First-principles data

According to r²SCAN+rVV10//rev-vdW-DF2, the reaction 2 MoH2Cp2(g) + 15/16 (CH3)2NNH2(g) → Mo2N(s) + 67/16 CpH(g) + 15/16 CH4(g) + 7/8 NH3(g) (remark: this method missed its lab check, putting depositions too far uphill) has a ΔEel for the reaction of -1.66 eV, a thermodynamic driving force as ΔG of reaction at 200 °C, each gas at 1 bar of -4.11 eV, a thermodynamic driving force as ΔG of reaction at 300 °C, each gas at 1 bar of -4.62 eV and a thermodynamic driving force as ΔG of reaction at 400 °C, each gas at 1 bar of -5.11 eV.